According to ωB97M-V//ωB97X-D3(BJ), gaseous V(OH)2 (name: dihydroxovanadium) (remark: a ground state's spin is unsure; spin-contaminated) has a V 4s character of the added electron's orbital in the geometry-optimised anion of 61 %, a V 3d character of the added electron's orbital in the geometry-optimised anion of 21 %, an added-electron orbital character not attributable to occupied free-atom shells (geometry-optimized anion) of 17 % and a root-mean-square radius of the excess electron's orbital at the optimized anion geometry of 2.9 Å.